First-principles data

Task: estimate the DFT-r2SCAN result for missing O atom near the interface of amorphous SiO2 with amorphous InGaZnO4, atomistic model 2 (layer: amorphous SiO2, distance from interface 2: 5.7 Å, bonded atoms: 2 Si) (remark: one site in one model; one charge is only metastable; not converged with the cell's size; the same calculation in HSE06 missed its lab check).
Answer: (+2/+1) charge transition level above the a-InGaZnO4 VBM 1.81 eV and (+1/0) charge transition level above the a-InGaZnO4 VBM 1.70 eV